Calculated properties

| formula | system | theory | remark | gain ΔN_s in sphere-integrated s-state occupation, referenced to the same atom in the defect-free system |
|---|---|---|---|---|
| amorphous ternary oxide containing indium and zinc in a mole ratio of 2 to 1 | Zn atom (with a share of the trapped electrons; neighbours O at 1.96, 1.98 and 2.07 Å; nearest metal In at 2.62 Å; 3.88 Å from the defect) at interstitial H (charge -1; as a hydroxyl; nearest metals Zn at 2.5 Å, In at 2.6 Å, In at 2.6 Å, Zn at 2.7 Å and In at 2.9 Å) | r²SCAN | a learned potential made the glass; it may ionize in a larger cell; metals trap two of the electrons, and in HSE06 such forms are almost never as stable as charge +1; includes a lasting rearrangement of the glass | 0.06 |
| amorphous ternary oxide containing gallium and zinc in a mole ratio of 1 to 2 | Zn atom (with a share of the trapped electrons; neighbours O at 1.93, 1.95 and 2.47 Å; nearest metal Zn at 2.51 Å; 1.41 Å from the defect) at an O vacancy (charge 0; the missing O was bonded to 1 Ga and 3 Zn; nearest metals Zn at 1.4 Å, Zn at 1.8 Å, Zn at 1.8 Å, Ga at 3.2 Å and Zn at 3.2 Å) | r²SCAN | a learned potential made the glass; includes a lasting rearrangement of the glass | 0.09 |